{"formula": "MoNi3", "sg": "No. 194", "xc": "DFT-LDA", "remark": "doubtful: it includes the strain energy of another functional's geometry", "heat of formation [eV per atom]": -0.07}